When LuZnPO (R-3m) is calculated with AMSET without the carriers' screening of phonons (r2SCAN's bands fitted to HSE06's, with spin-orbit coupling), the relative contribution of polar optical phonons to hole scattering in the pure crystal at 900 K is 94 %, the AMSET p-type PF_best/PF_worst at 900 K and the optimal doping for the best axis is 79.5, the maximum p-type power factor along the best axis at 900 K from AMSET is 18.8 μW/(cm K²), the AMSET-predicted p-type electrical conductivity at a carrier density of 10¹⁹ cm⁻³ and T = 900 K is 15 S/cm and the AMSET carrier mobility at a p-type doping level of 10¹⁹ cm⁻³ and T = 900 K is 9 cm2/V·s.